Simulation summary

Calculations on the etch step (*Ge)(*GeH)2GeH + HF(g) + H2O(g) → (*GeH)2GeHF + *GeH + H2O(g) (HF breaking the Ge-Ge back bond, with H2O as the proton's relay) on Ge(110), with one H on each top Ge atom (1.36 nm² cell) with r2SCAN+rVV10 yield a zero-point energy term ΔZPE in the reaction barrier from the adsorbed state of 0.00 eV, a ΔZPE (separated reactants → TS) of 0.13 eV, a ZPE correction to the coadsorption energy of both molecules before reaction of 0.13 eV and a ΔE_ZPE (separated reactants → separated products) of 0.00 eV.